First-principles data

crystal & symmetry & system & theory & remark & result \\
\hline
the aqueous cleavage of the Si-O bond of Si(OSiH3)(OH)2-OSiH3 (a cluster model of SiO2) by NH3 & - & 3 further explicit waters, etchant at 1 mol/L, associative path & LC-ωPBE-D3(BJ)/SMD//B3LYP-D4 & this method missed its lab check & G(reactant complex) − G(separated reactants) at 25 °C 11.9 kJ/mol; first transition-state free energy referenced to the reactants at infinite separation (silicon–nitrogen bond formation, 25 °C) 59.3 kJ/mol; Gibbs energy change from the separated reactants to the first intermediate (adduct) at 25 °C 43.5 kJ/mol; Gibbs free energy of TS2 (Si–O bond formation) relative to the separated reactants at 25 °C 86.8 kJ/mol; ΔG(IM2) relative to isolated reactants (adduct, T = 25 °C) 81.8 kJ/mol; Gibbs energy ΔG of transition state 3 (involving 3 hydrogen transfers) at 25 °C referenced to the reactants at infinite separation 116.9 kJ/mol \\
gaseous SnH2(NH3) & - & name: amminedihydridotin & binary-encounter-Bethe (BEB) theory on Hartree-Fock orbitals with an ωB97M-V threshold & not checked against measurements & peak electron-impact TICS 8.93 Å²; E(σ_max) for electron-impact ionization 54 eV \\
gas-phase dissociation SnCl(NMe2)2⁻ → Sn(NMe2)2⁻ + Cl & - & - & ωB97M-V//ωB97X-D3(BJ) & not checked against measurements & dissociation energy at 0 K 4.58 eV \\
a-InGaZnO (In:Ga:Zn = 2:1:2) & - & In atom (bonded to 6 O; to 5 O without the defect; 2.87 Å from the defect) at interstitial H (charge -1; as a hydroxyl; nearest metals Zn at 2.4 Å, In at 2.5 Å, Zn at 2.7 Å, Zn at 2.7 Å and In at 2.9 Å) & r2SCAN & such values missed their lab check, which had only other elements; a learned potential made the glass; metals trap two of the electrons, and in HSE06 such forms are almost never as stable as charge +1; includes a lasting rearrangement of the glass; the sign means little, as η is near 1 & ¹¹⁵In quadrupolar coupling constant C_Q -238 MHz; electric-field-gradient (EFG) asymmetry η 0.94 \\
the reaction CH3C(C)CH2* → CH3C(C)CH* + H* on W(110) & - & - & rev-vdW-DF2 & - & C-H bond length in the transition state (breaking bond) 1.53 Å; modulus of the imaginary harmonic frequency of the transition structure on a rigid slab 1108 1/cm; net Bader charge of the adsorbate at the transition state -1.49 e; zero-point energy correction to the forward activation energy -0.14 eV \\
NO adlayer on Si-terminated Mo5Si3(110) & - & 1.01 nm² cell & rev-vdW-DF2 & not checked against measurements; the surface itself rearranges; at best metastable in rev-vdW-DF2 & coverage-averaged adsorption energy at 11.9/nm², per adsorbate, negative when stable -1.79 eV; coverage-averaged adsorption energy at 14.9/nm², per adsorbate, negative when stable -1.53 eV \\
aluminum antimonide & F-43m & γ-line for a rigid shift of 1/6[11-2] on the (111) plane, in the glide set, with 10×10²⁰ free holes per cm³ & HSE06 on r2SCAN geometries & not checked against measurements & unstable stacking fault energy γ_usf with relaxation only normal to the slip plane 815 mJ/m²; generalized stacking fault energy (GSFE) at the end of the slip path, relaxed only normal to the fault plane 20.9 mJ/m² \\
CH3C(CH2)CCH on Ru/Si-terminated RuSi(110) (CsCl prototype) & - & - & rev-vdW-DF2 & - & shortest C–Si bond length between adsorbate and surface 1.90 Å; shortest C–Ru bond length between adsorbate and surface 2.22 Å; longest C–C bond in the adsorbed species 1.51 Å \\
outward diffusion of S at the Ir(111) surface & - & 1.7 S atoms/nm², from its most stable site up to 2.15 Å deep to that on the surface & BEEF-vdW + harmonic transition-state theory on rescaled rev-vdW-DF2 geometries and vibrations & not checked against measurements; metastable, as a structure with a displaced host atom lies lower & log10 k (k in s⁻¹) at 200 °C 12.8; log10 k (k in s⁻¹) at 300 °C 12.9; log10 k (k in s⁻¹) at 400 °C 12.9 \\
CH3NH adsorbed on Si-terminated C49-TiSi2(021) (axes a < c < b) & - & - & rev-vdW-DF2 & - & shortest N–Si bond length between adsorbate and surface 1.82 Å; shortest N–Ti bond length between adsorbate and surface 2.24 Å; C–H bond length in the adsorbate 1.10 Å; C–N bond length in the adsorbate 1.48 Å; N–H bond length in the adsorbate 1.03 Å \\
Si at the Σ11 (113)[1-10] symmetric tilt grain boundary in fcc Cu & - & one solute atom per 0.85 nm² & PBEsol & the same calculation in r2SCAN missed its lab check & impurity segregation energy from substitutional solution in bulk copper, energetically most favourable site (negative if bound) -0.09 eV \\
SiH2Br2(ads) on Mo3Si(110) with Si termination & - & - & r2SCAN+rVV10//rev-vdW-DF2 & the same calculation in rev-vdW-DF2 missed its lab check; some starts fell apart, so it may be short-lived & ΔE_ads (negative for stable adsorption) -1.78 eV; formation energy referenced to gas-phase HBr, SiH4 and H2 -3.38 eV \\
a-InGaZnO4 model prepared by cooling at 3 K/ps & - & O atom (bonded to 1 In and 2 Ga at 1.79 to 2.23 Å), defect-free, quenched sample 5 & r2SCAN & such values missed their lab check; a learned potential made the glass & ¹⁷O C_Q 5.45 MHz; electric-field-gradient (EFG) asymmetry η 0.52 \\
diffusion of the Cu vacancy along the coincidence interface of Al-terminated θ-CuAl2(001) with O-terminated α-quartz SiO2(0001) & - & matched at 3:5 surface cells, rotated by 15°, SiO2 strained by 3.5% and -0.4% & RPBE & the same calculation in r2SCAN missed its lab check; an idealized interface & energy barrier to migration along [010] 1.63 eV; energy barrier to migration along [-100] 1.63 eV; minimum migration barrier over directions, relative to the bulk value 0.96 eV; migration barrier in the easiest direction minus the bulk's, plus the segregation energy 0.02 eV \\
baddeleyite-type hafnium oxide & - & hydrogen–hydrogen defect pair (H_i–H_i), charge -1, spin 1/2, about Ci symmetry, nucleus: O with 4 Hf at 2.10 to 2.26 Å and 1 H at 2.37 Å, 2.37 Å from the atom with the most spin, mean of 2 alike & PBEsol on HSE06 geometries & this charge is never the stable one & ¹⁷O isotropic hyperfine coupling constant -9.36 MHz; anisotropic part b of the ¹⁷O hyperfine interaction (A∥ = a_iso + 2b) -3.48 MHz; nuclear quadrupole coupling constant of ¹⁷O -0.86 MHz; net spin within the atom's Voronoi cell 0.028 electrons \\
single gas-phase pair of neutral Xe and Ta atoms & - & lowest electronic state found, head-on collision, by centre-of-mass energy & scalar-relativistic MP2 & not checked against measurements & closest-approach distance at 300 eV 1.010 Å; closest-approach distance at 1000 eV 0.751 Å \\